Within r²SCAN, cubic perovskite NbO3Sr (space group Pm-3m, cubic) is found to have a volumetric mass density of 5.76 g/cc, a signed distance to the hull of all other phases (positive above) of 4 meV atom⁻¹, a cohesive energy of 6.44 eV/atom and a density of states at the Fermi level of 0.24 per eV per atom.

Within r2SCAN+rVV10, MgZn3S4 (space group P-43m) is found to have a volumetric mass density of 3.60 g/cc, a signed distance to the hull of all other phases (positive above) of 27 meV atom⁻¹ and a cohesive energy of 3.52 eV/atom.

orthorhombic As2Si was studied in r2SCAN+D4, where its volumetric mass density equals 4.20 g/cc and its signed distance to the hull of all other phases (positive above) equals -30 meV atom⁻¹. Experiment gives it a density of 4.3 g/cm³.

Within r²SCAN, tetragonal Si10TaV2W2 (space group I4/mmm, tetragonal) is found to have a volumetric mass density of 7.76 g/cc, a signed distance to the hull of all other phases (positive above) of 46 meV atom⁻¹, a cohesive energy of 5.68 eV/atom and a density of states at the Fermi level of 0.25 per eV per atom.

zinc-blende FeN (space group F-43m) (no spin) was studied in r²SCAN, where its volumetric mass density equals 6.29 g/cc, its cohesive energy equals 4.75 eV/atom and its density of states at the Fermi level equals 0.547 per eV per atom.

Within r²SCAN, orthorhombic Ge3PdY3 (space group Imm2, orthorhombic) is found to have a volumetric mass density of 6.33 g/cc, a signed distance to the hull of all other phases (positive above) of 77 meV atom⁻¹, a cohesive energy of 4.95 eV/atom and a density of states at the Fermi level of 0.62 per eV per atom.

trigonal Ba2Rh3 (space group P-3m1, trigonal) was studied in r²SCAN, where its volumetric mass density equals 5.98 g/cc, its signed distance to the hull of all other phases (positive above) equals 36 meV atom⁻¹, its cohesive energy equals 4.25 eV/atom and its density of states at the Fermi level equals 1.39 per eV per atom.

tetragonal Al8Ga (space group I4/mmm, tetragonal) was studied in r²SCAN, where its volumetric mass density equals 3.29 g/cc, its signed distance to the hull of all other phases (positive above) equals 26 meV atom⁻¹, its cohesive energy equals 3.48 eV/atom and its density of states at the Fermi level equals 0.37 per eV per atom.

Within r2SCAN+rVV10, K2Pd3S4 (space group Fddd) is found to have a volumetric mass density of 4.27 g/cc, a signed distance to the hull of all other phases (positive above) of -13 meV atom⁻¹ and a cohesive energy of 3.87 eV/atom.

Within r2SCAN+U, NaAlW2O8 (space group P2/c) is found to have a volumetric mass density of 6.71 g/cc and a signed distance to the hull of all other phases (positive above) of -8 meV atom⁻¹.

Within r2SCAN+rVV10, monoclinic GeIr2O6 (space group C2/m, monoclinic) is found to have a volumetric mass density of 10.36 g/cc, a signed distance to the hull of all other phases (positive above) of 201 meV atom⁻¹ and a cohesive energy of 5.13 eV/atom.

ScTi5N6 (space group C2/m) was studied in r²SCAN, where its volumetric mass density equals 5.23 g/cc, its signed distance to the hull of all other phases (positive above) equals 9 meV atom⁻¹, its cohesive energy equals 6.66 eV/atom and its density of states at the Fermi level equals 0.36 per eV per atom.